DFT-PBEsol run on rhombohedral Zr2MoRh3 (space group No. 166), +3% biaxial (0001) strain at constant perpendicular cell length finished: density of states within about 0.2 eV of the Fermi level = 1.007 states/eV per atom